HSE06 with spin-orbit coupling where it matters, over all directions predicts that tetragonal Ga₄SnSb₂Te (space group I4̄2m) has an electron band mass of 0.04 m0.
HSE06 with spin-orbit coupling where it matters, over all directions predicts that trigonal BaSiTeO₆ (space group P312) has an electron band mass of 0.55 m0.
HSE06 with spin-orbit coupling where it matters, over all directions predicts that rhombohedral CdGa₄As₄S (space group R3m) has an electron band mass of 0.08 m0.
HSE06 with spin-orbit coupling where it matters, over all directions gives rhombohedral ZnIn₄P₄S (space group R3m) an electron band mass of 0.12 m0.